Computed values

crystal	symmetry	system	theory	remark	result
BaZnSnS4	Fdd2, no. 43	tin antisite on the zinc site (Sn(Zn)), 16b position, fractional coordinates 0.11, 0.12, 0.75	r²SCAN+rVV10 with HSE06 band edges	further charges may be stable	transition level above valence band (+2/+1) 1.49 eV; transition level below conduction band (+2/+1) 1.93 eV; transition level above valence band (+1/0) 1.58 eV; transition level below conduction band (+1/0) 1.83 eV
LaAs2P3	P21/m, no. 11	hydrogen interstitial (H(i))	r²SCAN with HSE06 band edges	-	transition level above valence band (+1/0) 0.07 eV; transition level below conduction band (+1/0) 0.02 eV